When the initial uptake of MoOCl4 with no inhibitor on bare WC(0001), ending in W versus amorphous SiO2 with 4.1 OH per nm² (10 Pa precursor partial pressure) is calculated with transition-state theory on optB88-vdW//r2SCAN+rVV10 (no better than guessing on published processes) (remark: r2SCAN+rVV10 missed its lab check on sticking probabilities; first steps on ideal surfaces, not a film's selectivity; one patch of a glass that a learned potential made; the slab has a lower form; this approach missed its lab check on selectivity; uptake on WC(0001) may be too high), the log10 of the uptake rate on WC(0001) over that on SiO2 (250 °C) is 1.1, the log10 of the uptake rate on WC(0001) over that on SiO2 (400 °C) is 1.9 and the log10 of the uptake rate on WC(0001) over that on SiO2 (550 °C) is 2.4.